According to PBEsol, PbZn2CdSe2Te2 [Cm] (remark: doubtful: the cell and its end members may not have kept one structure) has a mixing energy relative to PbCd3Se2Te2 and PbZn3Se2Te2 in the Cm structure of -2.997 meV per atom.